Computed values

monoclinic Cs2PuBr5Cl [Cm, #8] by DFT-PBEsol → net magnetic moment 0.44 μB per atom
Mg3Mn3Se4Te2 [P3m1] by HSE12 (remark: not the ground state) → net magnetic moment 1.25 μB per atom
orthorhombic CoPt3O6 [Cmmm, #65], at 2 GPa by DFT (r2SCAN) (remark: not the ground state) → net magnetic moment 0.30 μB per atom
MnSc2S2Se2 [P1] by DFT (r2SCAN) → net magnetic moment 0.71 μB per atom
MnFe2Co3 [P4/mmm] by hybrid DFT (HSE06) → net magnetic moment 2.38 μB per atom
L21 MnCo2Sn by HSEsol → net magnetic moment 1.58 μB per atom [observed: saturation moment per atom 1.27 μB]
GdOF [P4/nmm] by TASK → net magnetic moment 2.33 μB per atom
cubic Ti3Cu [Fm-3m, #225] by r2SCAN-L (remark: doubtful: the cells may be in different spin or electronic states, so their differences needn't come from the stated change) → net magnetic moment 0.73 μB per atom
Na3MnH6 [R-3] by PBEsol+SOC → net magnetic moment 0.20 μB per atom
MnAl2 [P6/mmm] by DFT (r2SCAN) (remark: not the ground state) → net magnetic moment 1.05 μB per atom
cubic HfFe4Pd [F-43m, #216], sheared by +2.25% between the [110] and [001] axes by hybrid DFT (HSE06) → net magnetic moment 1.73 μB per atom
rhombohedral LiRuBr6 [R-3, #148] by hybrid DFT (HSE06) (remark: not the ground state) → net magnetic moment 0.38 μB per atom
monoclinic FePO [P21/c, #14] by DFT (r2SCAN) → net magnetic moment 0.33 μB per atom
monoclinic MnV2S6 [C2/m, #12] by rVV10 → net magnetic moment 0.10 μB per atom
monoclinic Fe5Si [C2/m, #12] by DFT-PBEsol → net magnetic moment 1.57 μB per atom
cubic MnTiF6 (manganese(II) hexafluorotitanate) [Fm-3m, #225], +2% axial strain along [111] at fixed cross-section by DD-RSH-CAM → net magnetic moment 0.62 μB per atom
rhombohedral Ti3In2 [R-3m, #166] by DFT-PBEsol → net magnetic moment 0.25 μB per atom
monoclinic Ba3CoO6 [C2/m, #12] by hybrid DFT (HSE06) → net magnetic moment 0.30 μB per atom
Cu2CoSiSe4 [Fmm2] by DFT (r2SCAN) → net magnetic moment 0.00 μB per atom
orthorhombic ordered EuMgSi0.5Ge0.5 [Pmc21, #26] by TASK → net magnetic moment 2.33 μB per atom
Ti2Co [I4/mmm], at 4 GPa by DFT (r2SCAN) → net magnetic moment 0.18 μB per atom
trigonal ErSc3In2N6 [P3m1, #156] by DFT-PBEsol → net magnetic moment 0.25 μB per atom
trigonal PbRe2O6 [P-31m, #162] by hybrid DFT (HSE06) → net magnetic moment 0.44 μB per atom
Mo3Co [Pm-3n] by DFT-PBEsol → net magnetic moment 0.33 μB per atom